2H-MoSe2 in P63/mmc, N on Se's site by HSE06 => shortest N–Mo bond length, q = -1 1.99 angstrom, displacement of N from the lattice site in charge state -1 0.68 angstrom